Computed values

monoclinic MnTaS<sub>4</sub> in C2/m / r2SCAN+rVV10 / width of the hyperbolic frequency range 0.27 eV / interband ε<sub>2</sub> averaged over 800–2500 nm 8.4
tetragonal CoRh<sub>4</sub>CuGa<sub>2</sub> in P4/mmm / r²SCAN / width of the hyperbolic frequency range 0.00 eV / interband ε<sub>2</sub> averaged over 800–2500 nm 30
tetragonal LaY<sub>6</sub>In in P4/mmm / r²SCAN / width of the hyperbolic frequency range 0.00 eV / interband ε<sub>2</sub> averaged over 800–2500 nm 42
Ni5Zn2Sb in I4/mmm / r²SCAN / width of the hyperbolic frequency range 0.00 eV / interband ε<sub>2</sub> averaged over 800–2500 nm 39
orthorhombic TiNbB<sub>4</sub> in Immm / r²SCAN / width of the hyperbolic frequency range 0.00 eV / interband ε<sub>2</sub> averaged over 800–2500 nm 28
monoclinic ordered SrAg<sub>3</sub>Ga<sub>0.5</sub>Al<sub>0.5</sub> in C2/m / r²SCAN / width of the hyperbolic frequency range 0.00 eV / interband ε<sub>2</sub> averaged over 800–2500 nm 47
tetragonal ordered Ba<sub>2</sub>Mg<sub>0.5</sub>Zn<sub>0.5</sub> in P4/mmm / r²SCAN / width of the hyperbolic frequency range 0.00 eV / interband ε<sub>2</sub> averaged over 800–2500 nm 25
orthorhombic YCu<sub>2</sub>Ga<sub>5</sub> in Immm / r²SCAN / width of the hyperbolic frequency range 0.00 eV / interband ε<sub>2</sub> averaged over 800–2500 nm 49
tetragonal Mg<sub>4</sub>PtSn<sub>3</sub> in P4/mmm / r²SCAN / width of the hyperbolic frequency range 0.00 eV / interband ε<sub>2</sub> averaged over 800–2500 nm 40
Mg4Ag2In3 in P-1 / r²SCAN / width of the hyperbolic frequency range 0.00 eV / interband ε<sub>2</sub> averaged over 800–2500 nm 55
rhombohedral Mg<sub>2</sub>PdAl<sub>3</sub> in R-3m / r²SCAN / width of the hyperbolic frequency range 0.00 eV / interband ε<sub>2</sub> averaged over 800–2500 nm 51
BaNi2Al5 in Immm / r²SCAN / width of the hyperbolic frequency range 0.00 eV / interband ε<sub>2</sub> averaged over 800–2500 nm 32
tetragonal RhPdIn<sub>2</sub> in P4/mmm / r²SCAN / width of the hyperbolic frequency range 0.00 eV / interband ε<sub>2</sub> averaged over 800–2500 nm 18
tetragonal SrZn<sub>2</sub>Al<sub>6</sub> in P4/mmm / r²SCAN / width of the hyperbolic frequency range 0.00 eV / interband ε<sub>2</sub> averaged over 800–2500 nm 48
Y3Mg3Ag2Zn in P-62m / r²SCAN / width of the hyperbolic frequency range 0.00 eV / interband ε<sub>2</sub> averaged over 800–2500 nm 36
La3GeTe2 in Immm / r2SCAN+rVV10 / width of the hyperbolic frequency range 0.00 eV / interband ε<sub>2</sub> averaged over 800–2500 nm 3.1
Y5BiTe5 in C2/m / r2SCAN+rVV10 / width of the hyperbolic frequency range 0.00 eV / interband ε<sub>2</sub> averaged over 800–2500 nm 4.4
Zr2PdAu in P4/mmm / r²SCAN / width of the hyperbolic frequency range 0.00 eV / interband ε<sub>2</sub> averaged over 800–2500 nm 35
tetragonal Sc<sub>5</sub>Mg<sub>2</sub>Ni<sub>2</sub>Pd in P4/mbm / r²SCAN / width of the hyperbolic frequency range 0.00 eV / interband ε<sub>2</sub> averaged over 800–2500 nm 44
tetragonal VW<sub>2</sub> in I4/mmm / r²SCAN / width of the hyperbolic frequency range 0.00 eV / interband ε<sub>2</sub> averaged over 800–2500 nm 34
orthorhombic Sr<sub>2</sub>Mo<sub>2</sub>N<sub>5</sub> in Pmm2 / r²SCAN / width of the hyperbolic frequency range 0.18 eV / interband ε<sub>2</sub> averaged over 800–2500 nm 2.7
tetragonal Ba<sub>2</sub>MgAg<sub>3</sub>Ga<sub>4</sub> in P-4m2 / r²SCAN / width of the hyperbolic frequency range 0.00 eV / interband ε<sub>2</sub> averaged over 800–2500 nm 35
BaAg6As2 in P4/mmm / r²SCAN / width of the hyperbolic frequency range 0.00 eV / interband ε<sub>2</sub> averaged over 800–2500 nm 20
orthorhombic Cu<sub>5</sub>As in Cmmm / r²SCAN / width of the hyperbolic frequency range 0.00 eV / interband ε<sub>2</sub> averaged over 800–2500 nm 27